## low-density amorphous InGaZnO4 (5.24 g/cm³) with one O atom replaced by F, at an O site originally bonded to Ga at 1.83 Å, Zn at 1.98 Å, In at 2.05 Å
HSE06 results
remark: a learned potential made the glass; not checked against measurements; one site in one model
energy of reaction of ½F2 with the oxygen vacancy of charge 0 to give a filled site of charge +1 (Fermi level at the bottom of the conduction band, negative if energetically favourable): -3.65 eV
energy of reaction of ½F2 with the oxygen vacancy of charge +2 to give a filled site of charge +1 (Fermi level at the bottom of the conduction band, negative if energetically favourable): -4.80 eV